Zr<sub>5</sub>Bi (space group R32); r2SCAN; width of the hyperbolic energy window: 0.00 eV; chroma: 2; CIELAB lightness: 81; red–green coordinate a*: 0.00; CIE 1976 colour parameter b*: 2; lowest plasma energy E<sub>p</sub> over electric-field directions: 2.23 eV